First-principles data

Q: What does HSE06+D3(BJ) give for C3H5As3O8 (Cmc21)?
A: The cell volume per atom is 11.1 Å^3/atom.

Task: estimate the DFT (PBEsol) result for Hf2PdNi3Al2 (P3m1) (-1% uniaxial strain along [11-20]).
Answer: cell volume per atom 14.6 Å^3/atom

Q: What does r2SCAN meta-GGA give for Ti2CuAl (Pmmm) (at 8 GPa)?
A: The cell volume per atom is 14.2 Å^3/atom.

Q: What does PET-MAD-S 1.6+D3(BJ) (machine-learned potential) give for NaK3ZrSe2S2 (Cmm2)?
A: The cell volume per atom is 51.8 Å^3/atom.

Task: estimate the SCAN result for BaPbCl4 (P4/mmm).
Answer: cell volume per atom 30.4 Å^3/atom

Task: estimate the r2SCAN meta-GGA result for PtNi7 (P-6m2) (+2.4% biaxial strain in the (0001) plane).
Answer: cell volume per atom 11.6 Å^3/atom

Task: estimate the HSE06+D3 result for C3Te8 (P-1) (at 1 GPa).
Answer: cell volume per atom 28.1 Å^3/atom

Q: What does MACE-MPA-0 (machine-learned potential) give for Co4PdFe (Cm)?
A: The cell volume per atom is 12.0 Å^3/atom.